Calculated properties

- ordered Hg₀.₄Zn₀.₆S₀.₈Se₀.₂ in Cm, monoclinic, P-on-S substitution (PS) (site 3 of 4), 1 in every 20 substituted: DFT (LDA) (remark: doubtful: it includes the strain energy of another functional's geometry) ΔE_sub 1.91 eV
- Pd₃Cu₅ in Cmmm, orthorhombic: rSCAN (remark: doubtful: it includes the strain energy of another functional's geometry) ΔH_f -0.11 eV atom⁻¹
- HfCrAl₆ in P4/mmm, tetragonal: DFT-PBEsol electronic DOS in a window of about ±0.4 eV centered on the Fermi energy 0.423 states/eV per atom, spin polarization near the Fermi level 4.84 %, max. atomic spin moment m_s 1.916 μB
- VIr₅ (100) surface in Cmmm, orthorhombic, film thickness 3.8 Å: HSE12+SOC workfunction 5.26 eV
- ordered Sr₀.₂₅Ca₀.₇₅Mg in P4/mmm, tetragonal, Zr-on-Ca substitution (ZrCa) (site 1 of 3), 8.33% Zr doping: HSE12s electronic DOS in a window of about ±0.4 eV centered on the Fermi energy 0.711 states/eV per atom
- CaLaAgSe₃ in P2₁/m, monoclinic, As-on-Se substitution (AsSe) (next to 1 Ag), 1 in every 12 substituted: DFT (r2SCAN) unit-cell parameter a 8.593 Å, cell length b 4.171 Å, lattice parameter c 9.308 Å, avg. dopant–NN distance 2.578 Å, relative change in volume per atom 0.604 %
- LuH₂Br in R-3m, rhombohedral, sheet, 1L nanosheet: HSE06+D3 E_vac − E_CBM 2.78 eV
- Rb₂NaMnO₄ (010) surface in P2₁/m, monoclinic, film thickness 5.9 Å: hybrid DFT (HSE06) average nearest-neighbor distance ⟨d_NN⟩ 2.036 Å, geometric slab thickness excluding atomic radii 4.668 Å, shortest nearest-neighbor distance 1.662 Å
- PdCu₂Sn₂ in P-6m2, hexagonal, Pt-on-Pd substitution (PtPd), 1 in every 6 substituted: MACE-MPA-0 (machine-learned potential) ΔE_sub -0.01 eV
- TlCdSbCl₆ in P312, trigonal, neutral H interstitial (Hᵢ), 27-atom simulation cell: hybrid DFT (HSE06) (remark: doubtful) calculated max. energy gap near E_F 2.005 eV
- ordered Sr₀.₅Ca₀.₅Ga (110) surface in Amm2, orthorhombic, film thickness 9.1 Å: PET-OMat-S (machine-learned potential) γ_surf 0.53 J/m^2
- BaCaCdPAs (110) surface in Cmc2₁, orthorhombic, film thickness 12.7 Å: SCAN (remark: doubtful: it includes the strain energy of another functional's geometry) γ_surf 0.91 J/m^2
- Mo2C in R-3m, (11-20) surface, 7.4 Å film: DFT-PBEsol γ_surf 3.55 J/m^2
- ScTi4Rh5 in P4/mmm, (110) surface, 8.4 Å film: hybrid DFT (HSE06) (remark: doubtful: it includes the strain energy of another functional's geometry) γ_surf 1.81 J/m^2
- Si₆GeSn₅ in Cm, monoclinic: DFT (r2SCAN) unit-cell parameter a 11.63 Å, cell length b 4.142 Å, lattice parameter c 13.94 Å
- Pt₂Ni₃B₂ in C2/m, monoclinic: DFT (r2SCAN) electronic DOS in a window of about ±0.4 eV centered on the Fermi energy 0.556 states/eV per atom